Computed values

RbKCoO3 (P21/m) was studied in r2SCAN+U, where its average volume of rubidium atoms by Bader partitioning equals 23.0 Å^3, its average volume of potassium atoms by Bader partitioning equals 18.4 Å^3, its average volume of cobalt atoms by Bader partitioning equals 8.1 Å^3 and its average volume of oxygen atoms by Bader partitioning equals 15.0 Å^3.
ScAgLa2Te5 (Cmc21, No. 36) was studied in r2SCAN+rVV10, where its average volume of silver atoms by Bader partitioning equals 21.5 Å^3, its average volume of lanthanum atoms by Bader partitioning equals 23.4 Å^3, its average volume of scandium atoms by Bader partitioning equals 12.1 Å^3 and its average volume of tellurium atoms by Bader partitioning equals 38.0 Å^3.
Cu3Te2S (Cmcm) was studied in r²SCAN, where its average volume of copper atoms by Bader partitioning equals 14.6 Å^3, its average volume of tellurium atoms by Bader partitioning equals 31.5 Å^3 and its average volume of sulfur atoms by Bader partitioning equals 22.0 Å^3.
SnGaAu6 (R-3, No. 148) was studied in r²SCAN, where its average volume of gold atoms by Bader partitioning equals 20.0 Å^3, its average volume of gallium atoms by Bader partitioning equals 12.4 Å^3 and its average volume of tin atoms by Bader partitioning equals 17.1 Å^3.